DFT results

Formula & System & Functional & Remark & Infrared intensity I$_⊥$ (per cell, field perpendicular to the surface plane) [km/mol] \\
\hline
alpha-cristobalite SiO$_2$ (101) surface carrying 4.9 × 10¹⁴ single silanols/cm² & band of the Hf-O stretch of OH bonded to Hf (mixed with the bend of OH bonded to Hf; the lower in wavenumber of 2 such; one mode per cell) at the reacting site before the step Hf-O-H* + SiMe3(NMe2) → Hf-O-SiMe3* + HNMe2 (earlier: HfCl4 binds at O-H and loses Cl as HCl, then H2O replaces the grafted group's Cl with OH, releasing HCl (three times)), in-plane cell area of 1.6 nm² & rev-vdW-DF2 & not checked against measurements; less sure, as it couples to atoms that were held & 0.4 \\